Simulation summary

At the r2SCAN+U level, Ca2MnTiO6 in I4/m, no. 87 shows a mean atoms-in-molecules (AIM) charge on Ca of 1.62 e, a mean atoms-in-molecules (AIM) charge on Mn of 2.04 e, a mean atoms-in-molecules (AIM) charge on Ti of 2.37 e and a mean atoms-in-molecules (AIM) charge on O of -1.27 e. At the r2SCAN meta-GGA level, BaF3 in R-3m, no. 166 shows a mean atoms-in-molecules (AIM) charge on Ba of 1.75 e and a mean atoms-in-molecules (AIM) charge on F of -0.58 e. At the r2SCAN meta-GGA level, FeGeOSe in Pca21, no. 29 shows a mean atoms-in-molecules (AIM) charge on Fe of 1.09 e, a mean atoms-in-molecules (AIM) charge on Ge of 1.16 e, a mean atoms-in-molecules (AIM) charge on O of -1.30 e and a mean atoms-in-molecules (AIM) charge on Se of -0.95 e. At the r2SCAN meta-GGA level, Mg3Ag4Ga in R-3m, no. 166 shows a mean atoms-in-molecules (AIM) charge on Mg of 1.57 e, a mean atoms-in-molecules (AIM) charge on Ag of -1.16 e and a mean atoms-in-molecules (AIM) charge on Ga of -0.05 e.